Calculated properties

Ti-O bond-breaking reaction in wet etching of Ti silicate by aqueous H<sub>3</sub>PO<sub>4</sub> (cluster model Ti(OSiH<sub>3</sub>)<sub>2</sub>(OH)-OSiH<sub>3</sub>), 3 further explicit waters, etchant at 1 mol/L, a path on which the metal first binds the new group / ωB97M-V/SMD//B3LYP-D4 (remark: this method missed its lab check; no saddle was found, so a constrained structure stands in for it; includes the metal's uptake of water; the metal may hold too few waters; forms with a further bridge, which can be much lower, were left out) / electronic energy of the third transition state relative to the separated reactants (Ti-O breaks): -52.0 kJ/mol